reaction (CH3)2NNH2* → N(CH3)2* + NH2* on Ru(0001) precovered with 1.9 (EtCp) per nm², supercell area of 1.59 nm²
functional: harmonic transition-state theory on RPBE//rev-vdW-DF2
remark: any barrier to entering the layer is left out; may be too fast, as any rise to the separated fragments isn't counted
log10 of the unblocked reaction probability per gas-surface encounter at 300 °C (no blocking by the layer): -11.6

bond-breaking step MoCl4* → MoCl3* + Cl* on chlorine-precovered molybdenum (110), 8.0 Cl nm⁻², supercell area of 1.12 nm²
functional: harmonic transition-state theory on rev-vdW-DF2
remark: this method missed its lab check on clean surfaces' barriers; the barrier may be far too high, as the path may not begin at the reactant's lowest pose; any barrier to entering the layer is left out; may be too fast, as any rise to the separated fragments isn't counted
log10 of the unblocked reaction probability per gas-surface encounter at 300 °C (no blocking by the layer): -4.5

Cl–H bond scission in adsorbed HCl on Rh(111) with a Cl precoverage of 7.0 × 10^14 cm⁻², supercell area of 1.01 nm²
functional: harmonic transition-state theory on rev-vdW-DF2
remark: this method missed its lab check on clean surfaces' barriers; any barrier to entering the layer is left out
log10 of the unblocked reaction probability per gas-surface encounter at 300 °C (no blocking by the layer): -3.4